[DFT-HSE06] CsHgAuS2 in Cmme: computed least direct gap = 2.58 eV, computed band gap with spin-orbit coupling = 2.42 eV, computed least direct gap with spin-orbit coupling = 2.51 eV
[r²SCAN+rVV10] Ag6ReBr12 in R-3: field gradient Vzz (Ag) = -4.50 ×10²¹ V/m², field gradient's asymmetry (Ag) = 0.66, field gradient Vzz (Re) = -0.23 ×10²¹ V/m², field gradient's asymmetry (Re) = 0.00, quadrupole coupling size (Re) = 10.9 MHz, highest NQR line (Re) = 3.26 MHz
[DFT-r2SCAN] Hf2Cr3Fe in C2/m: mean field temperature = 1380 K, Curie Weiss temperature = -1480 K
[r²SCAN+SOC] RaBeSiO4 in Cm: valence spin splitting = 10 meV, conduction spin splitting = 0.00 meV, conduction spin splitting coefficient α = 0.06 eV Å
[DFT-r2SCAN] La2IrSi in P2_1/m: colour CIELAB (L*) = 74, colour CIELAB (a*) = -1, colour CIELAB (b*) = 2, colour CIELAB (C*) = 2
[DFT-r2SCAN] Sc3Ru3SiSb2 in P-62m: interband ε2 (0.5 eV) = 15, interband ε2 (0.75 eV) = 11, interband ε2 (1 eV) = 11, interband ε2 (1.25 eV) = 16, interband ε2 (1.5 eV) = 18, interband ε2 (2 eV) = 19
[DFT-r2SCAN] CaIrAlSi2 in I-4m2: states at Fermi level with spin-orbit coupling = 0.26 per eV per atom, cohesive energy with spin-orbit coupling = 4.96 eV/atom
[DFT-r2SCAN] LaYIn4 in F-43m: reflectance (450 nm) = 51 %, reflectance (550 nm) = 63 %, reflectance (633 nm) = 63 %, reflectance (650 nm) = 61 %
[DFT-r2SCAN] V2Mn2Fe2GeSi in P-4m2: absorption of a small sphere in water (400 to 700 nm) = 5.3 μm²/μm³, absorption of a small sphere in water (700 to 1350 nm) = 0.84 μm²/μm³
[DFT-r2SCAN] NiRh4 in R-3m: volume = 13 Å³ per atom
[r²SCAN+U] ZrV3O9 in Cc: bulk modulus = 35 GPa
[DFT-r2SCAN] rubidium tetracyanoborate in I4_1/a: volume = 19 Å³ per atom
[r²SCAN+U] CsMnCrF6 in P312: computed least direct gap = 3.63 eV
[r²SCAN+rVV10] MgHgBr4 in R-3m: energy above hull = 18 meV/atom, cohesive energy = 2.52 eV/atom, density = 5.37 g/cm³, formation energy with spin-orbit coupling = -1.102 eV/atom
[r²SCAN+rVV10 shifted to the HSE06 gap] C16H18NO3P in P-1: onset of direct absorption at 1 per μm = 5.13 eV, computed onset above band gap = 0.01 eV, onset of direct absorption at 10 per μm = 5.30 eV, direct absorption at 589 nm = 0.00 per μm, efficiency of an ideal solar cell 0.5 μm thick by direct absorption = 0.0 %
[DFT-r2SCAN] SrMgGa in C2/m: elastic constant (C46) = 6.0 GPa